## HCOOH/Rh(111), clean surface, 1.01 intact molecules per nm²
vdW-DF2 results
remark: at best metastable, as a reacted form is lower in r2SCAN+rVV10
shortest interfacial O-Rh bond, adsorbate O to substrate Rh: 2.28 angstrom